{"compound": "amorphous 1:4:1 indium-gallium-zinc oxide", "system": "O atom (bonded to 1 In and 2 Ga; 2.42 Å from the defect) at interstitial H (charge +1; as a hydroxyl; nearest metals In at 2.5 Å, In at 2.7 Å, Ga at 3.0 Å, In at 3.2 Å and In at 3.3 Å)", "method": "LAK on r²SCAN geometries", "remark": "such values missed their lab check; a learned potential made the glass", "electric quadrupole coupling constant C_Q of the O-17 nucleus [MHz]": 3.99}
{"compound": "4H-silicon carbide", "system": "Ti interstitial defect, M_tot = 2 μ_B at q = +2, M_tot = 3 μ_B at q = +1", "method": "DD-r²SCAN", "charge-state transition level (+2/+1) referenced to the VBM [eV]": 2.04, "charge-state transition level (+2/+1) under the CBM [eV]": 1.46}
{"compound": "NiSi(010) (clean surface, Pnma indexing, b = shortest axis)", "system": "surface Ni atom (bonded to H and 4 Si, and to Si of the adsorbate; 0.2 Å above the adsorbate-free surface's top heavy atom) beside intact adsorbed SiH3, surface coverage 0.89 nm⁻²", "method": "PBEsol ΔSCF on r²SCAN+rVV10 geometries", "remark": "its lab check passed, but had no case like this; the thin slab distorts; the surface is metastable, as it has a lower form; at best metastable, as a reacted form is lower", "Ni 2p3/2 core-level shift with respect to the substrate line [eV]": -0.49}
{"compound": "interstitial F in amorphous Ga-Zn oxide (Ga:Zn = 5:1)", "system": "at a site where it rests at charge -1 as a fluoride ion, with F bonded to Ga at 1.96 Å, Ga at 2.00 Å, Fermi level at the conduction band minimum, against ½F2", "method": "r2SCAN", "remark": "a learned potential made the glass; not checked against measurements; one site in one model", "formation energy in charge state -1 [eV]": -3.66}
{"compound": "SiCl2(CH3)2* → SiCl2CH3* + CH3* on W(110)", "method": "harmonic transition-state theory on rev-vdW-DF2", "remark": "this method missed its lab check on barriers; a lower path, on which other bonds change too, may exist", "log10 k_fwd (s⁻¹) at 200 °C": 4.4, "log10 k_fwd (s⁻¹) at 300 °C": 5.7, "log10 k_fwd (s⁻¹) at 400 °C": 6.6, "log10 of the reverse rate coefficient in s⁻¹ per surface site at 300 °C, for unit coverages of the reacting species": -7.9, "common logarithm of the reaction probability per molecule striking the surface from the gas at 300 °C": -5.0}
{"compound": "reduced-density amorphous InGaZnO4 (ρ = 5.24 g cm⁻³)", "system": "In atom (bonded to 6 O at 2.12 to 2.29 Å), melt-quench model no. 7, without defects", "method": "HSE06 on r²SCAN geometries", "remark": "such values missed their lab check, which had only other elements; a learned potential made the glass", "¹¹⁵In quadrupolar coupling constant C_Q [MHz]": 189}
{"compound": "hydroxylated monoclinic ZrO2(-111), with 4.5 bridging OH per nm²", "system": "tricarbonyl(trimethylenemethane)ruthenium adsorbed on a full inhibitor layer of aniline (bound by aniline + OH* → C6H6N* + H2O; 2.3 per nm²), 1.33 nm² cell", "method": "optB88-vdW//r²SCAN+rVV10", "remark": "not checked against measurements", "molecular adsorption energy (negative if bound) [eV]": -0.99}
{"compound": "NaCl-type AlN with 25% Mg and 8.33% Mo substitution on the cation sublattice", "system": "fully relaxed, single Al32Mg12Mo4N48 SQS", "method": "HSE06 on r²SCAN+rVV10 geometries", "remark": "not checked against measurements", "valence-band-edge shift from the wurtzite phase, referenced to the anions [eV]": -0.58, "conduction-band offset relative to the wurtzite phase, aligned at the anions [eV]": 0.03}
{"compound": "α-cristobalite SiO2(101) with 4.9 single silanols per nm²", "system": "reaction Mg-O-H* + Hf(NMe2)4 → Mg-O-Hf(NMe2)3* + HNMe2 (next cycle's ligand exchange; following O-H* + MgCp2 → O-Mg(C5H5)* + CpH and then O-Mg(C5H5)* + H2O → O-Mg(OH)* + CpH; the grafted Mg is bonded to two O and one OH of the surface), 1.63 nm² cell", "method": "ωB97M-V//r²SCAN+rVV10", "remark": "r2SCAN+rVV10 missed its lab check on barriers; a barrierless path may exist; a lower path may exist; other bonds change too; the reference surface relaxed to a lower form", "activation energy from the adsorbed state [eV]": 0.80}
{"compound": "adsorbed TiCl4 on bare Ti(0001)", "system": "molecular adsorption, coverage 0.84 nm⁻²", "method": "r²SCAN+rVV10", "remark": "this method missed its lab check; partly dissociated, with a bond stretched by over 18%; may include a change of the slab's magnetic state; the slab's magnetism is unchecked; the slab's magnetism is probably much exaggerated; at best metastable, as a reacted form is lower in r2SCAN+rVV10", "binding energy to the surface (negative if bound) [eV]": -5.17}
{"compound": "gas-phase dissociation LaMe⁺ → La + CH3⁺", "method": "ωB97M-V//ωB97X-D3(BJ)", "remark": "not checked against measurements; an atom's spin-orbit lowering may be too small", "fragmentation energy at 0 K [eV]": 7.05}
{"compound": "Sn on Si's site in free-standing monolayer WSi2N4", "method": "rev-vdW-DF2", "remark": "not checked against measurements", "formation energy when neutral (from α-Sn and diamond-structure Si) [eV]": 3.68}
{"compound": "aqueous cleavage of the Si-Si bond of SiH(OH)-SiH2 in the ring SiH(OH)(SiH2)4 (a cluster model of amorphous silicon) by water", "system": "direct mechanism in pure water, no adduct, 3 extra explicit H2O", "method": "ωB97M-V/C-PCM//B3LYP-D4", "remark": "this method missed its lab check; the change with temperature is unreliable", "log10 of the pseudo-first-order Eyring rate constant per bond in s⁻¹ at 80 °C in pure water": -2.6, "log10 of the pseudo-first-order Eyring rate constant per bond in s⁻¹ at 160 °C in pure water": -1.4}
{"compound": "non-crystalline Si3N4 with 4.3 surface NH2 and 4.3 surface NH per square nanometer", "system": "reaction [C5H9O2]* + Mo(CO)6 → [C5H9O2]Mo(CO)5* + CO at a full inhibitor layer of pivalic acid (bound by tBuCOOH + NH2* → C5H9O2* + NH3; 3.4 per nm²), slab cell with a surface area of 1.16 nm²", "method": "HSE06-D3(BJ)//r²SCAN+rVV10", "remark": "not checked against measurements; its edge-sharing tetrahedra may be unusually reactive; one patch of a glass that a learned potential made; the slab has a lower form", "adsorbed-product state energy with respect to the isolated reactants [eV]": 1.42, "E(separated products) − E(separated reactants) [eV]": 1.42}
{"compound": "the aqueous equilibrium [WO3(OH)]⁻ + C4H6O6 ⇌ [WO2(C4H4O6)(OH)]⁻ + H2O", "system": "ligand, in any protonation state: L-tartrate", "method": "ωB97M-V/SMD//B3LYP-D4 with no outer waters", "remark": "not checked against measurements, and ωB97M-V/SMD's mean absolute error on binding constants is 8.1 log units", "log K value for the reaction at 25 °C": 7.0, "ΔrG° at 25 °C [kJ/mol]": -39.7}
{"compound": "near-interface oxygen vacancy in a-HfO2/a-Al2O3", "system": "0.9 Å into the amorphous Al2O3 from interface 1, total charge +1, reaction: H in the O vacancy → the vacancy + H on a nearby anion", "method": "r²SCAN + transition-state theory with a kT/h prefactor", "remark": "one path at one site in one model; not checked against measurements", "log10 of the ZPE-corrected forward rate constant in s⁻¹ at 125 °C": -25.5, "log10 of the ZPE-corrected forward rate constant in s⁻¹ at 400 °C": -9.6}
{"compound": "bare Mo(110)", "system": "reaction MoO2Cl2 → MoOCl2* + O* at a full inhibitor layer of acetic acid (bound by AcOH → C2H3O* + O* + ½ H2; 3.9 per nm²), 1.54 nm² cell", "method": "optB88-vdW//r²SCAN+rVV10", "remark": "not checked against measurements", "adsorbed-product state energy with respect to the isolated reactants [eV]": -2.37}
{"compound": "amorphous 3:1:2 indium-gallium-zinc oxide", "system": "In atom (bonded to 5 O at 2.04 to 2.33 Å), melt-quench model no. 2, without defects", "method": "r²SCAN with semicore states", "remark": "such values missed their lab check, which had only other elements; a learned potential made the glass; the sign means little, as η is near 1", "¹¹⁵In quadrupolar coupling constant C_Q [MHz]": -121}
{"compound": "Al4La", "space_group": "I4/mmm", "system": "r²SCAN geometry", "method": "HSE06", "mean Fermi velocity vF [×10⁵ m/s]": 7.87}
{"compound": "hcp Ru", "space_group": "P63/mmc", "system": "r2SCAN structure", "method": "r²SCAN + SOC", "ρ₀λ product along a (constant mean free path approximation) [×10⁻¹⁶ Ω m²]": 5.19, "resistivity–mean free path product for transport along c, constant-λ approximation [×10⁻¹⁶ Ω m²]": 3.85, "ρ×λ figure of merit (constant mean free path, from the isotropic average of the conductivity tensor) [×10⁻¹⁶ Ω m²]": 4.65}
{"compound": "the gas-phase dissociative electron attachment e⁻ + W(OH)2 → W(OH)⁻ + OH", "method": "ωB97M-V//ωB97X-D3(BJ)", "remark": "not checked against measurements; a ground state's spin is unsure", "thermochemical reaction threshold ΔE(0 K) [eV]": 4.61}
{"compound": "amorphous 1:3:6 indium-gallium-zinc oxide", "system": "O atom (bonded to 3 Ga and 1 Zn at 1.87 to 2.03 Å), melt-quench model no. 2, without defects", "method": "r²SCAN with semicore states", "remark": "such values missed their lab check; a learned potential made the glass", "electric quadrupole coupling constant C_Q of the O-17 nucleus [MHz]": -2.03}
{"compound": "clean CaO(100)", "system": "reaction Ca(acac)* + Hacac(g) → Ca(acac)2* + H* (on O) at a top Ca atom (originally bonded to 5 O), A = 1.37 nm² per surface cell", "method": "RPBE//r²SCAN+rVV10", "remark": "not checked against measurements", "ΔE_uptake of the ligand [eV]": -0.96}
{"compound": "gaseous SiOClBr", "system": "name: bromochlorooxosilicon", "method": "PBE0-D3(BJ)//ωB97X-D3(BJ)", "remark": "not checked against measurements", "VEA [eV]": 0.57, "adiabatic electron affinity [eV]": 2.00, "anion vertical electron detachment energy (VEDE) [eV]": 3.21}